DFT results

Within r2SCAN+rVV10, Pnma Ca2Si(001) on Imm2 SrSi6N8(010) is found to have an ideal work of separation of 1.89 J m⁻², a minimum atom–atom distance between film and substrate of 2.22 Å and an interfacial dipole energy of -1.73 eV.
Within an estimate of the branch point (r2SCAN), BiMg2InO6 in R3 is found to have a branch-point energy relative to the valence band maximum of 3.23 eV.
Within r2SCAN+rVV10 with HSE06 band edges, a BeO(11-20)/RbNdS<sub>2</sub>(10-14) junction (remark: 4f levels left out) is found to have a valence band discontinuity ΔE<sub>v</sub> (positive if higher in BeO) of -2.41 eV and a conduction band discontinuity ΔE<sub>c</sub> (positive if higher in BeO) of 4.11 eV.
the Ga0.625In0.375N/In0.3125Al0.125Ga0.5625N interface, pseudomorphic on Ga0.625In0.375N(10−10) was studied in HSE06 with spin–orbit coupling, where its conduction band discontinuity ΔE<sub>c</sub> (positive if higher in In<sub>0.3125</sub>Al<sub>0.125</sub>Ga<sub>0.5625</sub>N) equals 0.236 eV, its calculated band gap E<sub>g</sub> of Ga0.625In0.375N equals 1.88 eV and its calculated band gap E<sub>g</sub> of In<sub>0.3125</sub>Al<sub>0.125</sub>Ga<sub>0.5625</sub>N equals 2.09 eV.
the Ga<sub>0.25</sub>In<sub>0.75</sub>As/AlSb<sub>0.625</sub>As<sub>0.375</sub> interface, pseudomorphic on In<sub>0.25</sub>Al<sub>0.75</sub>As(001) was studied in HSE06 with spin–orbit coupling, where its conduction band discontinuity ΔE<sub>c</sub> (positive if higher in AlSb0.625As0.375) equals 0.858 eV, its valence band discontinuity ΔE<sub>v</sub> (positive if higher in Ga0.25In0.75As) equals -0.128 eV, its calculated band gap E<sub>g</sub> of Ga0.25In0.75As equals 0.468 eV and its calculated band gap E<sub>g</sub> of AlSb0.625As0.375 equals 1.20 eV.
Within r2SCAN+rVV10, NdOCl(001) with a Cu(100) overlayer (remark: this method failed a lab check: work of separation) is found to have an ideal work of separation of 0.468 J m⁻².
P42/mnm IrO2(110) on P63/mmc Sm(0001) was studied in r2SCAN+rVV10, where its ideal work of separation equals 5.87 J m⁻², its minimum atom–atom distance between film and substrate equals 2.19 Å and its contact potential equals 2.68 eV.
a Na<sub>2</sub>O(111)/CsBr(110) junction was studied in r2SCAN+rVV10 with HSE06 band edges, where its valence band discontinuity ΔE<sub>v</sub> (positive if higher in Na<sub>2</sub>O) equals 1.79 eV and its conduction band discontinuity ΔE<sub>c</sub> (positive if higher in Na<sub>2</sub>O) equals -0.185 eV.